Computed values

DFT (PBEsol) run on C1 N1, (010)-oriented film, around 11 angstroms thick, outermost carbon swapped out for silicon finished: WF = 5.29 eV
HSE12s run on MgLa2 in Cmcm, (001) surface, 8.6 Å film (remark: doubtful: the cells may differ in a second way, such as a distortion that only some of them made, so their differences needn't come from the stated change) finished: WF = 3.08 eV
HSE06 hybrid DFT run on (110)-oriented Au2 Pd1 Sb2 Sn2 surface in C2/m, monoclinic, d_slab = 11.8 Å finished: WF = 4.47 eV
r²SCAN+rVV10 run on (010)-oriented Al2 Ca3 Si2 surface in Immm, orthorhombic, d_slab = 11.1 Å finished: WF = 3.54 eV
v2-sregTM run on IrAl3 in Cmcm, (010) surface, 9.5 Å film finished: WF = 4.51 eV
DFT-LDA run on (100)-oriented Au2 Ca4 Sr1 surface in P21/m, monoclinic, d_slab = 7.6 Å finished: WF = 3.18 eV
DFT (PBEsol) run on (100)-oriented Cu2 In1 Lu2 surface in P4/mbm, tetragonal, d_slab = 10.9 Å finished: WF = 3.43 eV
r2SCAN meta-GGA run on (100)-oriented Ir1 Pd1 Sn1 Zn1 surface in I-4m2, tetragonal, d_slab = 10.3 Å finished: WF = 4.56 eV
r2SCAN meta-GGA run on Hf1 Nb2 Ta2, (0001)-oriented film, about 10 Å thick, orientation given in the ordered crystal's axes, with titanium in place of the outermost tantalum (remark: doubtful) finished: WF = 3.72 eV
r²SCAN+rVV10 run on (100)-oriented Cu3 Sb1 Te4 surface in I-42m, tetragonal, d_slab = 15.1 Å finished: WF = 5.10 eV
HSE06 hybrid DFT run on (100)-oriented Ag1 Ca2 surface in I4/mmm, tetragonal, d_slab = 3.7 Å finished: WF = 3.28 eV
r²SCAN+SOC run on (100)-oriented Ag1 Au4 Pd4 surface in I4/mmm, tetragonal, d_slab = 16.9 Å finished: WF = 5.04 eV